Simulation summary

Q: What does PBEsol on r2SCAN+rVV10 geometries give for an m-ZrO2 (001) slab in vacuum (P21/c, 6 cation layers) (2×1 cell, bare, doped with 2 N for O and 1 O vacancy per 54 Å² cell, dopants in the second cation layer) (remark: not checked against measurements; includes a move of the O vacancy to the surface)?
A: The N dopant formation energy with NH3 as the source and H2O as the sink is 2.658 eV per N and the change in E_vac(dopant side) − E_vac(far side) due to doping is -1.14 eV.

Q: What does LDA on r2SCAN+rVV10 geometries give for an unsupported (110) slab of rutile TiO2 (space group P42/mnm) containing 6 cation layers (2×1 cell, bare, doped with 2 N for O and 1 O vacancy per 38 Å² cell, dopants in the middle layers) (remark: not checked against measurements)?
A: The N dopant formation energy with NH3 as the source and H2O as the sink is 2.820 eV per N and the magnitude of the dopant-induced change in the vacuum potential step across the slab is 0.19 eV.

Task: estimate the LDA on r2SCAN+rVV10 geometries result for a free-standing (001) slab of antipolar orthorhombic (Pbca) HfO2 with 6 cation layers (indexed on a 10.0 × 5.2 × 5.0 Å cell, bare, doped with 2 N for O and 1 O vacancy per 52 Å² cell, dopants in the outermost cation layer) (remark: not checked against measurements).
Answer: N dopant formation energy with NH3 as the source and H2O as the sink 2.028 eV per N and change in E_vac(dopant side) − E_vac(far side) due to doping -0.96 eV

Task: estimate the r2SCAN+rVV10 result for a free-standing (0001) film of 7 cation layers cut from α (corundum, R-3c) Al2O3 (indexed on a 4.8 × 4.8 × 13.0 Å cell, 2×2 cell, bare, doped with 2 N for O and 1 O vacancy per 78 Å² cell, dopants in the outermost cation layer) (remark: not checked against measurements).
Answer: N dopant formation energy with NH3 as the source and H2O as the sink 4.269 eV per N and change in E_vac(dopant side) − E_vac(far side) due to doping 0.60 eV